Calculated properties

Ti₈SnO (space group C222₁)
functional: DFT-r2SCAN
shear modulus: 55 GPa
Young's modulus: 142 GPa

LiZn₇Mo₈O₃₂ (space group C2), v_O⁰ center
functional: DFT-r2SCAN
change of the net moment by a vacancy: 0.00 μB

La₂ZrV₂N₆ (space group Ccce)
functional: DFT-r2SCAN
formation energy: -1.52 eV/atom

sulvanite-type copper vanadium telluride
functional: r2SCAN+rVV10
formation energy: -0.28 eV/atom

Rh2InGa (space group P4/mmm)
functional: DFT-r2SCAN
bulk modulus: 188 GPa

La₇Ni₄Sb₃Te₆ (space group P31m)
functional: the study of doping limits (r2SCAN+rVV10, against HSE06's band edges)
n-type doping limit below the conduction-band bottom: -0.36 eV

TlRh₂O₄ (space group P2₁/m)
functional: DFT-r2SCAN
volume: 14.9 Å³/atom

LiSr₄AgAs₂Se₂ (space group Pmmn)
functional: DFT-HSE06
formation energy: -1.51 eV/atom

Ba₃Ni₂Cr(P₂O₇)₃ (space group P-1)
functional: r2SCAN+U
shear modulus: 34 GPa
Young's modulus: 87 GPa

B₃AsO₆ (space group P2₁2₁2₁)
functional: DFT-HSE06
calculated band gap: 6.86 eV

Fe₂ReSi (space group I4/mmm)
functional: DFT-r2SCAN
density: 11.16 g/cm³
cohesive energy: 5.31 eV/atom
states at Fermi level: 0.733 per eV per atom

Ba₉Ge₃N₁₀ (space group P6₃/m)
functional: DFT-r2SCAN
net magnetic moment: 0.00 μB/atom